{"formula": "an extra Cu atom in amorphous In2O3", "case": "charge +2, Fermi level at mid-gap, mean over cells' lowest sites", "xc": "r²SCAN+rVV10 on r²SCAN geometries", "remark": "not checked against measurements; a learned potential made the glass", "E_sol vs. bulk Cu [eV]": -1.26, "E_sol (ref. free Cu atom) [eV]": -5.39}
{"formula": "F-covered α-cristobalite SiO2(101), 4.9 F per nm²", "case": "ligand transfer F* + In(CH3)3 → CH3* + InF(CH3)2, which hands CH3 to a top Si atom (originally bonded to 3 O and 1 F), lateral cell area of 1.63 nm²", "xc": "RPBE//r²SCAN+rVV10", "remark": "not checked against measurements", "reactant adsorption energy before reaction (negative means binding) [eV]": 0.27, "energy of the separated products relative to the separated reactants [eV]": 0.01, "E(adsorbed products) − E(separated reactants) [eV]": 0.09, "desorption energy (E_des) of the gas-phase product [eV]": -0.07}